{"formula": "glassy InGaZnO4", "case": "O atom (bonded to 1 In, 1 Ga and 2 Zn; 2.87 Å from the defect) at interstitial H (charge -1; as H on metal; nearest metals In at 1.8 Å, In at 2.0 Å, Ga at 2.7 Å, Zn at 2.7 Å and Zn at 3.0 Å)", "xc": "DFT-r2SCAN", "remark": "such values missed their lab check; a learned potential made the glass; usually not the lowest form at this charge; includes a lasting rearrangement of the glass", "quadrupole coupling C_Q of ¹⁷O [MHz]": 2.92, "field-gradient asymmetry η": 0.60}